Within r2SCAN+rVV10, the etch step *RuOCl + *Cl → RuOCl2(g) (the Ru is an adatom, and takes Cl from the terrace) on Ru(0001) with a terrace Cl coverage of 6.0 nm⁻² (in-plane supercell area: 1.01 nm2) (remark: not checked against measurements; a higher saddle may lie on the way; the saddle may be that of another motion) is found to have a barrier height of 0.32 eV and a backward barrier from the adsorbed product state of 0.31 eV. The reaction Zr* + 4 F* + Ga(NMe2)3(g) → Zr vacancy + ZrF3(NMe2)(g) + GaF(NMe2)2(g) at a top Zr atom (originally bonded to 6 F) on (100) face of β-ZrF4 (in-plane supercell area: 1.54 nm2) was studied in rev-vdW-DF2//r2SCAN+rVV10 (remark: r2SCAN+rVV10 missed its lab check on which materials etch), where its energy of the overall reaction per atom removed equals 2.96 eV. an orthorhombic (Pca2_1) Hf0.5Zr0.5O2(001) ferroelectric capacitor with Mo(110) electrodes at zero bias (8 cation planes thick, ordered alloy, bcc Mo strained to fit the film, abrupt single-domain model, polarization counted from cubic fluorite, with Y in place of all the outermost cations and 1/2 O removed for each outermost cation at its top interface) was studied in r2SCAN+rVV10 (remark: not checked against measurements), where its difference in average electron barrier height of the two interfaces (polarization up minus down) equals -1.03 eV, its Eup − E_down per unit area equals -0.70 J m-2 and its top-electrode voltage at which both polarization states are equally stable (to first order) equals 0.88 V. electron-impact ion-pair formation from gas-phase CH2FCF3 giving rearranged CF3CH2⁺ and F⁻ (parent molecule: 1,1,1,2-tetrafluoroethane) was studied in PBE0-D3(BJ)//ωB97X-D3(BJ) (remark: not checked against measurements), where its thermodynamic threshold energy at 0 K equals 10.31 eV. Mo((CH3)3CN)2(N(CH3)2)2 adsorbed on Mo/N-terminated β-Mo2N(001) was studied in rev-vdW-DF2 (remark: this method missed its lab check on binding energies), where its harmonic Gibbs free energy of adsorption at 10 Pa and 200 °C equals -3.45 eV, its harmonic Gibbs free energy of adsorption at 10 Pa and 300 °C equals -3.02 eV and its harmonic Gibbs free energy of adsorption at 10 Pa and 400 °C equals -2.60 eV. Within DFT (r2SCAN), Bi_Cu at the ESF on the (111) plane in cubic copper in Fm-3m, No. 225 (remark: not checked against measurements) is found to have a segregation energy at the site closest to the fault plane (negative = bound) of -0.126 eV. Within hybrid DFT (HSE06), FeB-type hafnium monosilicide in Pnma, No. 62 (remark: not checked against measurements) is found to have a ballistic conductance per unit area across the (111) plane of 0.231 ×10¹⁵ S/m² and an orientation-averaged ballistic conductance per unit area of 0.227 ×10¹⁵ S/m². Within HSE06 on r2SCAN geometries, an O atom (bonded to 3 In and 1 Zn; 3.53 Å from the defect) at an O vacancy holding two H (charge +2; as one H on metal and a hydroxyl; the missing O was bonded to 2 In and 1 Zn; nearest metals In at 2.0 Å, In at 2.1 Å, Zn at 2.3 Å, In at 3.2 Å and Zn at 3.3 Å) in amorphous InGaZnO_x (In/Ga/Zn molar ratio 5/1/3) (remark: such values missed their lab check; a learned potential made the glass) is found to have a ¹⁷O C_Q of -0.92 MHz. An O atom (bonded to 3 Ga; 3.03 Å from the defect) at interstitial H (charge -1; as a hydroxyl; nearest metals Ga at 2.6 Å, Ga at 2.6 Å, Ga at 2.7 Å, Ga at 2.8 Å and Ga at 2.8 Å) in amorphous In-Ga oxide (In:Ga = 1:5) was studied in DFT (r2SCAN) (remark: such values missed their lab check; a learned potential made the glass; metals trap two of the electrons, and in HSE06 such forms are almost never as stable as charge +1; includes a lasting rearrangement of the glass; the sign means little, as η is near 1), where its ¹⁷O C_Q equals -5.10 MHz and its EFG asymmetry parameter η equals 0.98. Within hybrid DFT (HSE06), substitutional F at the O site in a-InGaZnO with In:Ga:Zn = 10:1:1 (n-type limit (EF at the CBM), chemical potentials set by ½F2 and ½O2, original first shell of the O site: Ga at 1.87 Å, In at 2.19 and 2.31 Å) (remark: a learned potential made the glass; not checked against measurements; one site in one model; includes a lasting rearrangement of the glass) is found to have a charged-state formation energy (q = -1) of 1.49 eV. HfO2:(La,Ta) in the polar Pca2₁ phase, on 6.25% and 6.25% of cation sites respectively (biaxially strained (0%) (001) film, one Hf28La2Ta2O64 special quasi-random supercell, monodomain state, direction 1 the long axis and direction 3 the polar axis, with P measured from fluorite) was studied in DFT-PBEsol (remark: not checked against measurements), where its d33,f (clamped film, out-of-plane) equals -4.09 pm/V. Within r2SCAN+rVV10, m-phase ZrO2 (P21/c) with a silicon content of 6.25% of all cations (epitaxially strained to the (111) plane of the polar phase at +2% biaxial strain, in its own lowest-energy orientation, single Zr30Si2O64 SQS) is found to have a cell volume divided by the number of cation sites of 33.97 Å³ and an average biaxial film stress σf (compressive negative) of -0.6 GPa. The band of the antisymmetric C-H stretch of CH3 bonded to C (5 modes per cell) at the reacting site after the step N-H* + Hf(NEtMe)4 → N-Hf(NEtMe)3* + HNEtMe on alpha-cristobalite SiO2 (101) surface carrying 4.9 × 10¹⁴ NH2/cm² (slab model with a cell area of 1.6 nm²) was studied in DFT-PBEsol (remark: such values missed their lab check in r2SCAN+rVV10; one of several forms of this termination; the product may have lower forms), where its ω_harm (intensity-weighted mean) equals 3020 1/cm. Within ωB97M-V//ωB97X-D3(BJ), the gas-phase dissociation SiCl2(OMe)⁺ → SiCl2⁺ + OCH3 (remark: not checked against measurements) is found to have a D(0 K) of 5.32 eV. Within harmonic transition-state theory on r2SCAN+rVV10//rev-vdW-DF2, the reaction CH3CC* → CH2CC* + H* on Si-terminated C49-TiSi2(021) (axes a < c < b) (remark: the same calculation in rev-vdW-DF2 missed its lab check on barriers) is found to have a log10 of the rate constant of the forward reaction in s⁻¹ at 200 °C of 1.7, a log10 of the rate constant of the forward reaction in s⁻¹ at 300 °C of 3.6, a log10 of the rate constant of the forward reaction in s⁻¹ at 400 °C of 4.9 and a base-10 logarithm of the per-site reverse rate constant in s⁻¹ at 300 °C and unit coverages of 3.3. the second transition state in the aqueous cleavage of the Si-O bond of Si(OH)3-OB(OH)2 (a cluster model of borosilicate glass) by acid hydrolysis with H3O⁺ (3 further explicit waters, etchant at 1 mol/L, associative path; at this point: Si-O breaks and H transfer) was studied in B3LYP-D4/C-PCM, where its interatomic distance r(Si-O) for the bond to the departing group equals 2.051 Å and its magnitude of the imaginary vibrational frequency equals 567 1/cm.